Simulation summary

Formula	Space group	Case	Theory	Remark	Result
SiHN(CH3)2* dissociating to N(CH3)2* + SiH* on Mo/Si-terminated tetragonal MoSi2 (110)	-	-	optB88-vdW//rev-vdW-DF2	not checked against measurements	reaction energy with each species adsorbed separately 0.12 eV
O/Cu(111) at a coverage of 4.6 atoms/nm²	-	recoil ejection of Cu from the surface, outward normal kick of 6.947 eV, Cu site with 9 Cu-Cu and 1 Cu-O bonds to the surface, 1.10 Å down from the uppermost atom, 0.66 nm² surface cell at 0 K, one trajectory	r2SCAN molecular dynamics	-	elevation of Cu relative to its starting height at an elapsed time of 13.01 fs 0.58 Å; elevation of Cu relative to its starting height at an elapsed time of 23.59 fs 1.03 Å; elevation of Cu relative to its starting height at an elapsed time of 36.99 fs 1.56 Å; elevation of Cu relative to its starting height at an elapsed time of 49.1 fs 2.00 Å; elevation of Cu relative to its starting height at an elapsed time of 65.36 fs 2.54 Å; elevation of Cu relative to its starting height at an elapsed time of 83.3 fs 3.05 Å
wurtzite-phase CdS (P6_3mc) with an Br concentration of 5.5×10²⁰ cm⁻³ (2.78% of the S sites)	-	without spin-orbit coupling, r2SCAN+rVV10 cell size and shape kept as before doping, periodically spaced neutral dopants	TASK on r2SCAN geometries	the same calculation in HSE06 missed its lab check	Fermi level relative to the valence band maximum 3.549 eV; absorption-edge blueshift 0.910 eV; electron optical effective mass 0.398 m_0; unscreened Drude plasma energy 1.39 eV
W	Im-3m	ordered alloy with Y on 1 of 16 W sites, neutral W15Y cell of symmetry Pm-3m, in tension along [100], other stresses relaxed	r2SCAN	-	transverse strain ε_⊥ orthogonal to [010] and the load under an applied tensile strain of 1% -0.3 %; transverse strain ε_⊥ orthogonal to [010] and the load under an applied tensile strain of 2.5% -0.7 %; transverse strain ε_⊥ orthogonal to [010] and the load under an applied tensile strain of 5% -1.3 %; transverse strain ε_⊥ orthogonal to [010] and the load under an applied tensile strain of 7.5% -2.0 %; transverse strain ε_⊥ orthogonal to [010] and the load under an applied tensile strain of 10% -2.7 %; transverse strain ε_⊥ orthogonal to [010] and the load under an applied tensile strain of 12.5% -3.5 %
one carbon atom introduced into the amorphous Ta4N5 structure	-	in one cell, at the highest saddle of the easiest endless path, with nearby atoms N 1.45, Ta 2.09, Ta 2.22, Ta 2.25, Ta 2.33 Å away, without zero-point energy	RPBE on rescaled r2SCAN geometries	not checked against measurements; a most stable site has a host atom moved to another place, and a lower one may have been missed; for H in metallic glasses such barriers are mostly above the measured ones; a learned potential made the glass	activation energy for diffusion 4.35 eV
ordered GeSe0.25S0.75	#2	P on the Ge site (P(Ge)), ordered alloy, Wyckoff position 2i, coordination 2 S + 1 Se, d_avg = 2.47 Å, Δμ = 0 relative to the pure elements	rev-vdW-DF2 with HSE06 band edges	not checked against measurements	formation energy with the Fermi level at midgap 1.14 eV; favored charge state for the Fermi level at the gap center 1 e
reactant complex of the gas-phase protolysis Ni(EtCp)2 + HCOOH → Ni(EtCp)(HCOO) + EtCpH	-	triplet; EtCpH: 1-ethylcyclopentadiene	r2SCAN-D4//ωB97X-D3(BJ)	not checked against measurements	H − H(separated reactants) at 298 K -26.9 kJ mol⁻¹
(Ti, Li)-codoped rock-salt MgO (1 Ti and 2 Li replacing Mg, 16 formula units)	-	most favorable arrangement found, cell and ions relaxed, space group I4/mmm, referred to pseudo-cubic axes a ≤ b ≤ c	PBEsol on r2SCAN+rVV10 geometries	not checked against measurements	avg. Li Born effective charge (BEC, aa component) 1.06 e; mean Born effective charge Z*_bb of Li 1.21 e; average c-axis Born charge of lithium 1.21 e; avg. Mg Born effective charge (BEC, aa component) 2.02 e; mean Born effective charge Z*_bb of Mg 1.96 e; average c-axis Born charge of magnesium 1.96 e